When Cu₂SiSe₃ (Cmc2₁, no. 36) is calculated with HISS (remark: doubtful), the electron band mass is 0.18 mₑ. When ordered Cd₀.₈Hg₀.₂Se₀.₂Te₀.₈ (P1, no. 1) is calculated with GGA-PBEsol (remark: doubtful: the gap is so narrow that the bands may be inverted), the electron band mass is 0.03 mₑ. When YAgZrS₄ (Imma, no. 74) is calculated with r²SCAN, the electron band mass is 0.37 mₑ. We ran r2SCAN+D4 on CsK2Br3 (Immm) and found that its electron band mass is 0.39 mₑ. When PbZrO₃ (R-3, no. 148) is calculated with r2SCAN+rVV10, the electron band mass is 0.97 mₑ. When BaSrCaPbSe4 (P2/m) is calculated with r²SCAN (remark: doubtful), the electron band mass is 0.46 mₑ. When Li3Ba2TaN4 (C2/c) is calculated with GGA-PBEsol, the electron band mass is 0.97 mₑ. We ran HISS on Y₂O₃ (C2/m, no. 12) and found that its electron band mass is 0.77 mₑ. We ran GGA-PBEsol on Mg₄TeS₃O₁₆ (P-43m, no. 215) and found that its electron band mass is 2.00 mₑ. We ran r²SCAN on InSeO₃F (P2₁/m, no. 11) and found that its electron band mass is 0.58 mₑ. When BaSr3Bi2S (I4mm) is calculated with GGA-PBEsol, the electron band mass is 0.07 mₑ. When CaGa₂B₂O₇ (R-3c, no. 167) is calculated with GGA-PBEsol, the electron band mass is 0.57 mₑ. We ran r²SCAN on ordered Sr₀.₅Ca₀.₅Ge₂O₅ (P1, no. 1) (remark: doubtful) and found that its electron band mass is 0.35 mₑ. We ran rSCAN on a sheet of Ge2STe (Pmc21) (4 layers) (remark: doubtful) and found that its electron band mass is 0.55 mₑ. We ran GGA-PBEsol on CuAuB₂S₄ (P1, no. 1) (remark: doubtful) and found that its electron band mass is 0.83 mₑ. We ran GGA-PBEsol on ordered Ga₀.₈Al₀.₂P₀.₆As₀.₄ (R3m, no. 160) (remark: doubtful) and found that its electron band mass is 0.15 mₑ. We ran MVS on a sheet of WMoSeTe3 (Pmn21) (1 layer) and found that its electron band mass is 0.46 mₑ. We ran HSE12s+SOC on a sheet of HfSeH₂ (R-3m, no. 166) (1 layer) and found that its electron band mass is 0.88 mₑ. We ran r²SCAN on Na₂BaSiSe₄ (I-42m, no. 121) and found that its electron band mass is 0.45 mₑ. We ran r²SCAN on ZrPd₂O₆ (P-31m, no. 162) (remark: doubtful) and found that its electron band mass is 0.85 mₑ. When SnTaNbO₆ (Cm, no. 8) is calculated with r²SCAN, the electron band mass is 1.05 mₑ. We ran HSE on CaIn₂PbBr₆ (R3, no. 146) (remark: doubtful) and found that its electron band mass is 1.09 mₑ. When Te2As2Se (R-3m) is calculated with HSE03, the electron band mass is 0.10 mₑ. When AsNbO₄ (P-1, no. 2) is calculated with HISS+SOC, the electron band mass is 2.15 mₑ.